Simulation summary

GdRuO₃ (space group Cmcm) by r2SCAN => largest atomic moment 6.85 μB, magnetisation 0.00 T, lead of parallel spins over the best other order -22 meV per magnetic atom
FeF₃ (space group C2/m) by r2SCAN+U => formation energy -2.40 eV/atom [experiment: FeF3 (R-3c): formation enthalpy = -1039 kJ/mol]
Ti3W4B8 (space group Immm) by r2SCAN => density 10.70 g/cm³, energy above competing phases 8 meV/atom, cohesive energy 7.13 eV/atom, states at Fermi level 0.21 per eV per atom
CdSb₄Te₄ (space group P-3m1) by r2SCAN+rVV10 => shear modulus 17 GPa, Young's modulus 44 GPa